Relaxed structures from a DFT study of these cases:
- C on O's site with added F near the interface of amorphous HfO2 on amorphous InGaZnO4
- C on O's site near the interface of amorphous HfO2 on amorphous InGaZnO4

They can include metastable forms and reference structures, such as a clean host or a free molecule. Learned potentials proposed many of the starting structures, and made any amorphous part.

A periodic cell (CFGa20Hf40In20O159Zn20, charge +2, net moment 1 μB), relaxed in r2SCAN:
261
Lattice="11 0 0 0 11 0 0 0 26.3517" pbc="T T T"
O 7.919 1.083 0.081
O 6.072 8.376 0.126
In 1.758 9.294 0.257
O 5.264 0.058 0.429
O 4.412 5.653 0.436
Ga 0.828 4.355 0.672
O 3.461 8.23 0.686
O 10.293 5.535 0.76
Zn 5.306 1.994 1.005
In 9.631 2.071 0.952
O 0.222 7.89 1.19
O 7.649 9.765 1.542
Zn 6.988 7.472 1.607
O 7.159 5.388 1.759
In 4.925 9.556 1.81
In 1.912 1.033 1.85
O 0.741 2.814 1.907
O 1.805 5.394 1.942
In 9.715 9.489 1.944
O 0.807 10.226 1.885
Zn 7.358 0.586 2.133
O 3.667 2.19 2.111
Ga 9.012 5.479 2.153
In 3.687 6.541 2.184
O 8.742 7.386 2.401
O 6.601 2.342 2.469
O 9.359 0.739 2.641
O 9.217 3.629 2.583
Ga 0.721 6.81 2.61
O 3.298 10.537 2.681
Zn 2.939 3.796 2.797
O 5.354 7.724 2.796
Zn 6.237 4.137 3.012
O 2.115 7.784 3.278
O 5.865 10.834 3.4
O 4.516 4.814 3.453
Ga 1.85 9.662 3.538
Zn 4.354 1.067 3.635
O 10.453 5.901 3.633
In 0.096 3.814 3.708
O 1.296 0.611 4.045
Zn 8.263 2.461 3.973
O 10.325 9.176 3.986
O 1.962 4.016 4.471
In 10.282 0.265 4.604
In 9.132 7.502 4.646
In 5.853 7.215 4.744
Ga 6.874 10.365 4.826
O 7.341 8.649 4.938
O 7.526 5.973 4.997
O 10.107 2.623 5.053
O 6.848 3.255 5.106
O 8.233 0.622 5.19
O 3.938 6.581 5.195
O 2.643 9.612 5.243
O 3.881 1.989 5.329
In 3.667 4.482 5.531
In 2.185 0.631 5.997
Ga 3.087 8.003 5.96
Zn 5.6 2.062 6.112
O 6.002 0.041 6.32
Ga 7.224 4.642 6.256
O 0.188 10.601 6.439
O 9.791 7.435 6.654
O 4.834 8.416 6.732
Ga 10.627 3.094 6.779
Zn 0.292 8.684 6.926
O 5.539 4.977 7.001
O 1.764 7.421 7.016
Ga 7.884 0.877 7.064
O 1.128 2.079 7.16
O 10.994 4.782 7.419
Ga 4.906 10.091 7.471
O 9.31 2.068 7.59
O 3.082 4.389 7.565
O 8.345 4.677 7.712
Zn 5.594 6.93 7.669
O 3.249 10.841 7.704
O 6.616 2.084 7.814
Ga 9.616 6.034 7.809
Zn 1.674 5.715 7.851
O 8.623 10.409 7.877
In 10.579 0.288 8.352
Zn 2.224 2.794 8.525
O 7.27 7.197 8.596
Ga 4.735 4.464 8.73
O 0.623 9.331 8.851
O 5.858 10.284 9.05
In 8.081 3.062 9.232
O 4.573 6.311 9.248
In 7.681 9.126 9.165
Zn 5.416 1.309 9.314
O 4.063 2.829 9.385
Ga 2.425 10.352 9.351
O 1.291 0.749 9.622
O 10.107 6.6 9.575
O 1.965 5.986 9.826
O 9.521 1.234 9.942
O 3.515 8.893 9.855
O 6.303 4.385 9.993
Ga 10.865 8.3 10.166
O 3.917 0.365 10.418
O 1.351 3.175 10.377
In 6.415 6.464 10.448
Ga 3.223 7.181 10.364
O 6.859 1.766 10.539
O 9.25 9.189 10.656
Ga 4.895 9.791 10.843
Zn 0.126 1.758 10.87
O 9.18 3.757 10.983
O 6.441 8.61 10.989
Ga 1.552 4.82 11.148
Ga 9.605 5.526 11.051
In 3.19 2.176 11.243
O 1.238 8.133 11.374
In 8.354 0.646 11.479
O 8.145 6.419 11.717
Zn 6.374 3.14 11.855
O 4.412 6.84 11.867
O 3.02 4.221 12.13
O 0.128 5.44 12.126
O 1.727 10.661 12.375
In 8.312 8.487 12.47
O 10.253 1.147 12.593
F 4.746 2.074 12.662
O 4.494 9.712 12.672
C 1.957 0.752 12.757
Ga 4.283 5.296 12.837
O 7.569 10.445 12.956
O 7.659 2.132 13.098
In 9.543 3.027 13.204
O 5.953 4.545 13.154
Zn 5.414 8.167 13.232
Ga 0.976 8.361 13.154
O 10.217 8.819 13.432
Zn 7.49 5.809 13.663
O 1.756 6.71 13.727
O 0.75 3.353 13.942
O 9.309 4.95 13.933
O 7.066 7.662 13.899
Zn 10.173 10.661 13.928
Hf 0.408 5.305 14.251
Zn 3.626 10.004 14.308
Hf 7.131 0.719 14.488
O 4.164 5.671 14.669
O 1.864 8.939 14.772
Hf 1.912 1.881 14.86
O 4.512 8.398 15.248
O 0.481 0.198 15.295
O 5.954 2.283 15.327
O 8.781 0.192 15.361
Hf 5.371 4.215 15.448
Hf 2.908 7.126 15.399
O 3.188 0.395 15.502
O 9.19 2.821 15.47
O 7.084 5.235 15.641
O 3.408 3 15.743
O 5.83 10.745 15.745
O 10.331 6.149 15.812
O 1.759 5.436 16.009
Hf 8.983 4.665 16.165
Hf 10.046 1.314 16.539
O 0.879 2.269 16.462
Hf 4.676 1.342 16.607
Hf 1.04 9.722 16.744
Hf 5.768 8.935 16.804
O 7.428 7.926 17.003
O 2.2 7.877 17.168
O 10.643 8.26 17.23
O 5.316 4.317 17.421
O 10.829 4.334 17.489
Hf 0.542 6.419 17.511
Hf 1.931 3.538 17.644
O 4.894 7.365 17.785
O 10.467 10.702 17.756
O 8.205 4.731 17.969
O 5.937 1.491 18.123
O 2.259 10.427 18.118
O 3.475 2.233 18.213
Hf 6.639 6.093 18.193
O 9.333 1.999 18.279
Hf 8.908 8.701 18.271
O 5.041 9.915 18.453
O 7.88 10.386 18.569
O 2.054 5.315 18.672
Hf 3.426 8.554 19.036
O 1.097 2.442 19.077
Hf 5.239 3.225 19.253
Hf 9.927 3.773 19.28
O 10.509 6.132 19.294
O 8.005 7.186 19.322
Hf 9.632 0.424 19.647
Hf 2.524 0.919 19.709
O 1.544 7.885 19.715
Hf 6.306 0.249 19.813
O 5.755 5.323 19.754
O 9.917 9.115 19.975
O 6.827 2.525 20.261
O 4.535 1.299 20.369
O 0.518 0.208 20.531
O 8.602 4.704 20.454
Hf 1.318 5.888 20.489
O 2.973 9.989 20.542
O 4.193 7.623 20.614
O 9.707 2.212 20.738
O 4.094 3.83 20.8
O 0.311 4.203 20.874
O 8.087 0.192 20.95
Hf 9.199 6.565 20.967
Hf 0.696 9.204 21.114
O 5.98 9.893 21.428
O 2.283 1.966 21.485
Hf 4.644 5.734 21.616
Hf 7.599 3.569 21.816
O 0.085 7.076 21.776
Hf 0.384 2.312 21.878
O 7.978 7.819 21.927
O 2.529 5.992 22.04
O 6.494 5.223 22.27
Hf 4.156 9.233 22.253
Hf 4.139 2.347 22.356
Hf 7.902 9.775 22.433
O 2.066 8.735 22.588
O 10.093 9.58 22.577
O 4.053 0.221 22.838
O 8.893 5.5 22.82
O 6.181 2.469 22.917
O 5.06 7.388 23.059
O 4.136 4.309 23.212
O 8.784 2.827 23.295
O 0.567 0.837 23.435
O 0.451 3.421 23.541
Hf 1.529 7.017 23.521
Hf 7.23 6.719 23.581
O 8.53 0.077 24.052
O 7.194 8.775 24.12
O 3.295 2.128 24.321
Hf 9.684 4.416 24.398
Hf 10.409 10.424 24.416
O 6.151 0.324 24.548
O 3.973 9.258 24.5
Hf 7.331 2.015 24.608
O 0.082 6.032 24.573
O 2.939 6.362 24.743
Hf 4.157 0.234 24.874
O 5.882 5.849 24.885
O 0.639 8.616 24.911
Hf 1.21 2.053 24.982
Hf 3.982 4.325 25.182
O 8.506 6.418 25.195
Hf 4.589 7.424 25.321
O 8.149 3.704 25.555
O 5.556 3.062 25.752
Hf 7.279 10.037 25.807
O 10.862 0.752 25.948
O 10.702 3.272 25.9
Hf 10.165 7.278 25.88
O 9.317 9.236 25.926
O 2.217 3.714 25.977
O 2.412 0.353 26.09
Zn 6.727 4.801 26.318

A periodic cell (CFGa20Hf40In20O159Zn20, charge +3), relaxed in r2SCAN:
261
Lattice="11 0 0 0 11 0 0 0 26.3517" pbc="T T T"
O 7.859 1.037 0.074
O 6.042 8.402 0.126
In 1.72 9.296 0.266
O 5.166 0.104 0.494
O 4.411 5.721 0.471
Ga 0.846 4.363 0.727
O 3.447 8.267 0.706
In 9.496 2.192 0.919
O 10.325 5.589 0.859
Zn 5.258 2.05 1.027
O 0.212 7.956 1.119
O 7.613 9.787 1.541
Zn 7.004 7.556 1.625
O 7.188 5.474 1.687
In 1.881 1.066 1.909
In 4.849 9.587 1.858
In 9.695 9.596 1.873
O 0.75 10.302 1.86
O 0.77 2.88 1.994
O 1.838 5.404 1.976
Zn 7.28 0.61 2.085
O 3.66 2.183 2.177
Ga 8.993 5.545 2.259
In 3.659 6.617 2.261
O 8.819 7.498 2.294
O 6.638 2.434 2.391
Ga 0.677 6.811 2.492
O 9.276 0.849 2.629
O 9.228 3.691 2.645
O 5.39 7.777 2.797
O 3.213 10.486 2.833
Zn 2.93 3.786 2.884
Zn 6.211 4.239 2.87
O 2.006 7.858 3.153
O 4.518 4.877 3.441
O 5.863 10.88 3.416
O 10.475 5.97 3.639
Ga 1.626 9.651 3.567
Zn 4.266 0.991 3.685
In 0.125 3.896 3.773
Zn 8.172 2.507 3.875
O 10.38 9.333 3.938
O 1.246 0.697 4.065
O 7.73 6.047 4.513
In 9.183 7.653 4.529
In 10.228 0.433 4.569
O 2.007 4.06 4.59
In 5.865 7.262 4.756
Ga 6.896 10.442 4.839
O 3.746 6.869 4.904
O 6.813 3.349 5.047
O 7.366 8.721 5.008
O 8.216 0.755 5.215
O 10.187 2.703 5.161
O 3.797 1.824 5.356
O 2.125 9.513 5.409
In 3.72 4.845 5.484
Ga 7.328 4.889 5.886
In 2.086 0.712 6.02
Zn 5.48 2.243 6.037
Ga 3.068 8.08 6.055
O 6.049 0.18 6.328
O 5.717 5.699 6.326
O 9.963 7.599 6.5
O 0.035 10.801 6.459
O 4.831 8.534 6.668
Zn 0.454 8.864 6.725
Ga 10.675 3.153 6.875
Ga 7.787 1.067 7.067
O 0.12 4.85 7.414
O 8.387 4.998 7.403
O 1.904 7.54 7.357
Ga 4.952 10.204 7.415
O 1.055 2.032 7.49
O 3.369 4.591 7.505
Ga 9.822 6.184 7.611
O 3.236 10.811 7.635
O 6.503 2.34 7.701
O 9.244 2.263 7.727
Zn 5.677 7.074 7.702
Zn 1.807 5.705 7.934
O 8.523 10.691 8.056
In 10.484 0.485 8.352
O 7.259 7.365 8.761
O 0.635 9.587 8.823
In 7.911 3.551 8.902
Zn 2.074 2.455 9.019
O 5.853 10.408 9.009
Ga 2.396 10.13 9.143
Ga 4.295 4.696 9.154
In 7.7 9.262 9.249
O 4.615 6.601 9.252
Zn 5.578 1.629 9.368
O 10.3 6.739 9.372
O 3.96 2.886 9.536
O 2.489 5.553 9.918
O 6.175 4.577 9.964
O 3.621 9.077 10.025
O 2.159 0.666 10.062
Ga 10.982 8.4 10.085
O 7.293 2.03 10.241
O 10.207 1.004 10.305
Ga 3.225 7.269 10.469
In 6.359 6.671 10.587
O 9.334 9.114 10.625
O 9.042 4.065 10.661
O 1.336 2.962 10.805
Ga 9.67 5.78 10.833
Ga 5.014 10.101 10.75
O 5.055 0.87 11.111
O 1.461 7.834 11.059
In 8.473 0.712 11.291
Ga 1.732 4.645 11.336
O 6.362 8.921 11.274
Zn 0.749 0.601 11.388
In 3.35 2.102 11.472
Zn 6.897 3.5 11.638
O 8.213 6.563 11.622
O 4.551 6.91 11.907
O 0.105 5.294 11.954
O 3.299 4.154 12.248
O 0.548 9.942 12.44
In 10.014 3.301 12.455
In 8.742 8.481 12.61
O 3.437 10.365 12.708
O 8.017 2.211 12.79
C 2.928 0.506 12.921
O 10.936 1.509 12.995
Ga 4.347 5.432 13.013
Ga 1.215 8.323 12.951
O 8.537 10.587 13.04
O 6.119 4.6 13.113
Zn 5.726 8.457 13.223
O 10.514 7.585 13.399
O 2.138 6.792 13.567
F 5.903 10.604 13.588
Zn 7.689 5.891 13.735
Zn 10.363 10.695 13.735
O 9.263 4.715 13.878
O 7.346 7.739 13.906
O 0.781 3.805 13.983
O 2.452 0.717 14.101
Hf 0.281 5.787 14.175
Hf 7.053 1.141 14.276
Zn 3.492 9.94 14.707
Hf 0.868 2.03 14.793
O 5.232 2.043 14.795
O 4.665 8.341 14.834
O 4.311 5.501 14.855
O 1.858 8.894 15.056
Hf 5.777 4.026 15.275
O 7.537 2.847 15.421
O 0.02 0.017 15.542
Hf 3.096 7.098 15.571
O 7.825 0.039 15.694
O 10.073 2.349 15.678
O 1.621 5.713 15.815
O 7.185 5.364 15.88
O 10.118 5.944 15.856
Hf 9.085 4.153 15.981
O 4.572 10.656 16.129
O 2.329 2.324 16.159
Hf 9.318 0.769 16.74
Hf 4.337 1.552 16.653
Hf 5.629 8.999 16.768
Hf 0.928 9.552 16.854
O 4.907 3.567 16.984
O 7.331 8.027 17.115
O 10.479 8.124 17.214
O 4.438 7.52 17.264
O 2.01 7.772 17.316
O 10.991 4.086 17.393
Hf 0.432 6.275 17.422
Hf 1.867 3.379 17.858
O 8.555 4.564 17.879
Hf 7.167 5.993 17.917
O 10.368 10.523 17.938
O 5.742 1.295 18.063
O 2.26 10.362 18.113
Hf 8.898 8.751 18.321
O 9.23 1.921 18.362
O 3.389 2.16 18.507
O 7.946 10.54 18.516
O 2.073 5.244 18.574
O 5.177 9.567 18.685
O 0.9 2.167 19.041
O 5.897 5.054 18.985
Hf 3.316 8.4 18.973
Hf 5.278 3.137 19.151
Hf 10.011 3.677 19.265
O 10.601 5.968 19.303
O 8.204 7.085 19.27
O 1.386 7.962 19.749
Hf 6.22 0.119 19.811
Hf 9.613 0.409 19.803
Hf 2.524 0.731 19.809
O 9.789 9.123 20.098
O 6.84 2.449 20.196
O 3.726 6.903 20.246
O 8.649 4.612 20.423
Hf 1.475 5.963 20.415
O 4.563 1.155 20.473
O 0.544 0.12 20.643
O 3.089 9.833 20.561
O 9.71 2.2 20.846
O 4.279 3.813 20.789
O 0.481 4.144 20.796
O 8.006 0.135 20.994
Hf 9.259 6.458 20.97
Hf 0.586 9.136 21.222
O 2.316 1.968 21.451
O 5.938 9.773 21.483
Hf 7.572 3.506 21.756
Hf 4.464 5.648 21.772
O 0.08 7.016 21.789
Hf 0.434 2.357 21.894
O 7.988 7.735 21.89
O 6.446 5.217 22.09
O 2.382 5.804 22.193
Hf 4.153 2.307 22.362
Hf 4.109 9.306 22.364
Hf 7.875 9.687 22.437
O 2.051 8.669 22.612
O 10.043 9.52 22.65
O 8.845 5.434 22.811
O 4.009 0.223 22.902
O 6.157 2.442 22.906
O 4.949 7.382 22.938
O 8.692 2.834 23.34
O 4.093 4.248 23.268
O 0.563 0.834 23.47
Hf 7.19 6.659 23.498
O 0.403 3.424 23.57
Hf 1.472 6.966 23.567
O 8.461 0.032 24.048
O 7.129 8.691 24.102
O 3.254 2.097 24.341
Hf 9.648 4.379 24.415
Hf 10.363 10.444 24.448
O 6.086 0.305 24.586
Hf 7.267 1.995 24.629
O 0.008 6.022 24.61
O 3.93 9.271 24.556
O 5.814 5.837 24.822
O 2.915 6.365 24.787
O 0.574 8.629 24.921
Hf 4.099 0.261 24.962
Hf 1.18 2.051 25.024
O 8.437 6.312 25.189
Hf 3.977 4.351 25.255
Hf 4.56 7.437 25.376
O 5.548 3.072 25.746
O 8.2 3.6 25.689
Hf 7.24 10.014 25.794
O 10.724 3.323 25.948
Hf 10.086 7.268 25.901
O 9.25 9.228 25.917
O 10.765 0.801 25.961
O 2.235 3.698 26.032
O 2.346 0.377 26.143
Zn 6.846 4.909 26.231

A periodic cell (CFGa20Hf40In20O159Zn20, charge +3), relaxed in r2SCAN:
261
Lattice="11 0 0 0 11 0 0 0 26.3517" pbc="T T T"
O 7.887 1.029 0.065
O 6.08 8.371 0.099
In 1.744 9.286 0.265
O 5.197 0.053 0.459
O 4.404 5.697 0.462
Ga 0.862 4.334 0.718
O 3.471 8.256 0.688
O 10.343 5.559 0.824
In 9.543 2.154 0.921
Zn 5.281 1.989 1.025
O 0.238 7.922 1.115
O 7.626 9.764 1.534
Zn 7.003 7.514 1.618
O 7.189 5.429 1.707
In 1.889 1.038 1.908
In 4.865 9.563 1.855
In 9.706 9.559 1.878
O 0.762 10.271 1.85
O 0.752 2.836 1.968
O 1.847 5.371 1.97
Zn 7.316 0.582 2.117
O 3.67 2.156 2.162
Ga 9.013 5.498 2.212
In 3.663 6.587 2.253
O 8.815 7.448 2.291
O 6.644 2.391 2.403
Ga 0.686 6.777 2.502
O 9.306 0.789 2.617
O 9.226 3.644 2.617
O 5.386 7.738 2.789
O 3.222 10.469 2.819
Zn 2.956 3.764 2.877
Zn 6.224 4.187 2.908
O 2.023 7.826 3.147
O 5.859 10.845 3.404
O 4.531 4.847 3.457
O 10.467 5.917 3.616
Ga 1.648 9.623 3.563
Zn 4.276 0.976 3.691
In 0.11 3.835 3.771
Zn 8.194 2.476 3.921
O 10.37 9.258 3.934
O 1.226 0.649 4.059
In 9.146 7.58 4.528
In 10.207 0.348 4.582
O 1.994 4.01 4.559
O 7.685 5.963 4.592
In 5.836 7.154 4.752
Ga 6.854 10.361 4.844
O 3.733 6.793 4.924
O 7.319 8.637 4.971
O 10.091 2.65 5.122
O 6.798 3.26 5.089
O 8.186 0.666 5.205
O 3.784 1.822 5.353
O 2.158 9.481 5.394
In 3.675 4.766 5.52
In 2.081 0.648 6.013
Ga 7.272 4.793 5.961
Zn 5.478 2.143 6.077
Ga 3.054 8.029 6.057
O 5.997 0.097 6.324
O 5.637 5.571 6.385
O 9.909 7.503 6.497
O 0.028 10.714 6.456
O 4.798 8.484 6.69
Zn 0.408 8.773 6.723
Ga 10.583 3.065 6.853
Ga 7.749 0.934 7.072
O 0.062 4.77 7.329
O 1.843 7.437 7.282
O 1.016 1.998 7.373
O 8.331 4.856 7.481
Ga 4.923 10.136 7.488
O 3.242 4.441 7.562
Ga 9.746 6.078 7.594
Zn 5.681 7.041 7.686
O 3.221 10.819 7.663
O 9.209 2.14 7.757
O 6.486 2.201 7.774
O 8.509 10.498 7.926
Zn 1.71 5.651 7.957
In 10.428 0.33 8.367
Zn 2.187 2.62 8.703
O 7.278 7.305 8.709
O 0.61 9.457 8.778
In 7.866 3.37 9.004
O 5.838 10.392 9.049
Ga 4.323 4.647 9.135
O 4.577 6.524 9.21
Ga 2.321 10.164 9.166
O 10.359 6.55 9.349
In 7.664 9.229 9.287
Zn 5.459 1.43 9.389
O 3.937 2.866 9.564
O 1.783 0.747 9.856
O 3.578 9.014 9.874
O 6.155 4.531 9.971
O 2.359 5.635 9.952
Ga 10.977 8.246 10.021
O 9.745 0.772 10.277
Ga 3.198 7.263 10.445
O 7.033 1.991 10.451
O 1.221 3.105 10.497
In 6.364 6.627 10.526
O 9.355 8.857 10.584
O 9.058 3.92 10.714
Ga 9.618 5.668 10.803
O 4.628 0.691 10.999
Zn 0.313 1.452 11
Ga 4.861 9.895 10.998
O 1.448 7.995 11.144
O 6.447 8.826 11.132
In 3.064 1.953 11.348
Ga 1.585 4.678 11.327
In 8.129 0.657 11.568
O 8.171 6.414 11.645
Zn 6.62 3.429 11.71
O 4.518 6.716 11.845
O 0.01 5.367 12.038
O 3.071 4.018 12.279
O 1.333 10.485 12.526
In 8.686 8.351 12.553
O 4.018 9.369 12.648
In 9.65 3.398 12.74
C 2.085 0.506 12.813
F 6.272 0.105 13.016
O 10.857 1.682 12.954
O 7.873 2.21 13.03
Ga 4.217 5.264 12.96
Ga 1.442 8.463 12.987
O 8.83 10.363 12.973
O 5.985 4.521 13.18
Zn 5.476 8.223 13.182
O 10.652 7.908 13.445
O 2.13 6.808 13.586
Zn 10.486 10.757 13.644
Zn 7.438 5.896 13.799
O 7.167 7.75 13.815
O 2.374 0.762 14.038
O 9.124 4.934 14.015
O 0.63 3.982 14.106
Hf 0.187 5.966 14.235
Zn 3.845 10.111 14.41
Hf 6.754 1.288 14.588
Hf 0.799 2.188 14.814
O 4.225 5.565 14.802
O 4.97 2.241 14.914
O 2.018 9.067 14.875
O 4.751 8.358 15.183
Hf 5.603 4.138 15.445
Hf 3.084 7.204 15.418
O 0.065 0.131 15.45
O 7.383 2.988 15.57
O 7.841 0.098 15.696
O 9.991 2.469 15.679
O 5.035 10.877 15.767
O 1.581 5.887 15.859
O 7.046 5.501 15.957
O 10.087 6.089 15.972
Hf 8.993 4.305 16.105
O 2.235 2.455 16.179
Hf 9.357 0.807 16.718
Hf 1.177 9.781 16.722
Hf 4.162 1.485 16.764
Hf 5.845 9.11 16.764
O 7.568 8.198 16.947
O 4.687 3.638 17.099
O 2.415 8.057 17.232
O 10.776 8.293 17.183
O 10.96 4.214 17.447
Hf 0.511 6.415 17.486
O 2.556 10.936 17.647
O 5.082 7.418 17.664
Hf 1.83 3.466 17.892
O 8.426 4.685 17.939
O 10.567 10.652 17.882
O 5.694 1.382 18.036
Hf 6.939 6.233 17.954
Hf 9.068 8.793 18.23
O 9.218 1.986 18.32
O 8.109 10.581 18.422
O 3.35 2.316 18.616
O 2.102 5.353 18.622
O 5.21 9.78 18.606
O 0.856 2.209 19.03
Hf 3.631 8.365 19.033
O 5.897 5.094 19.119
Hf 5.253 3.205 19.169
Hf 9.907 3.745 19.243
O 8.162 7.234 19.224
O 10.541 6.071 19.294
Hf 9.693 0.462 19.743
O 1.587 7.866 19.688
Hf 6.263 0.236 19.819
Hf 2.524 0.832 19.799
O 9.937 9.125 20.012
O 6.851 2.423 20.172
O 3.03 9.896 20.391
O 4.573 1.201 20.476
O 8.619 4.686 20.462
Hf 1.352 5.91 20.465
O 0.591 0.159 20.618
O 4.227 7.361 20.583
O 9.678 2.233 20.823
O 4.303 3.854 20.843
O 0.405 4.158 20.774
O 8.084 0.121 20.916
Hf 9.215 6.548 20.952
Hf 0.708 9.136 21.114
O 2.313 2.047 21.436
O 5.972 9.857 21.454
Hf 7.584 3.486 21.741
Hf 4.568 5.668 21.814
O 0.092 7.067 21.754
Hf 0.411 2.348 21.894
O 7.946 7.783 21.87
O 2.466 5.919 22.103
O 6.506 5.208 22.155
Hf 4.171 9.226 22.301
Hf 4.162 2.305 22.377
Hf 7.918 9.732 22.418
O 2.11 8.694 22.55
O 10.092 9.554 22.582
O 3.997 0.175 22.847
O 8.915 5.536 22.83
O 6.175 2.429 22.891
O 5.057 7.379 23.091
O 8.717 2.867 23.313
O 4.11 4.266 23.291
O 0.579 0.851 23.434
O 0.432 3.44 23.543
Hf 7.241 6.688 23.552
Hf 1.512 7.012 23.563
O 8.509 0.075 24.018
O 7.244 8.723 24.106
O 3.284 2.072 24.318
Hf 9.676 4.403 24.406
Hf 10.395 10.437 24.407
O 3.963 9.235 24.503
O 6.115 0.295 24.559
Hf 7.303 1.987 24.623
O 0.055 6.036 24.585
O 2.929 6.362 24.76
Hf 4.122 0.212 24.912
O 5.875 5.803 24.859
O 0.626 8.626 24.887
Hf 1.209 2.04 25.009
O 8.477 6.314 25.224
Hf 4.01 4.324 25.274
Hf 4.594 7.409 25.364
O 8.228 3.595 25.663
O 5.573 3.039 25.752
Hf 7.265 10.011 25.799
O 10.807 0.784 25.928
O 10.745 3.304 25.917
Hf 10.128 7.269 25.889
O 9.301 9.236 25.907
O 2.257 3.669 26.025
O 2.378 0.356 26.114
Zn 6.858 4.848 26.26
